Computed values

compound, space group, system, method, remark, result
RbSb₂Se₄(001) surface, "P-1, #2", -, r²SCAN+rVV10, -, surface energy 0.29 J/m²
Zr₃Ge(101) surface, "P4₂/n, #86", -, r²SCAN+rVV10, -, work function 3.62 eV
MgRuB, Fddd, (111) surface, the study of adsorption in HSE06 (starting from r²SCAN's structures), on one of two sides that nearly tie, adsorption energy of H by HSE06 -1.145 eV
CuBeGaSe₃, "Cm, #8", -, r2SCAN meta-GGA, -, shear modulus 38 GPa; Young's modulus 97 GPa
AgGaSnTe₄, "I-4, #82", "neutral missing tellurium atom (V_Te), Te-rich", r²SCAN+rVV10, -, formation energy 1.64 eV
InSnS3, P-31m, -, r²SCAN+rVV10, -, binding energy of a hydrogen-like donor 18.4 meV; orbital radius of a hydrogen-like donor 31.9 Å; static permittivity that screens a point charge 12.4
ZrGeTe₃, "C2/m, #12", -, r²SCAN+rVV10, -, density 5.85 g/cm³; energy above competing phases 106 meV/atom; cohesive energy 4.08 eV/atom; states at Fermi level 0.44 per eV per atom
Hf₄AlC₂N(10-11) surface, "P6₃mc, #186", -, r2SCAN meta-GGA, -, surface energy 2.11 J/m²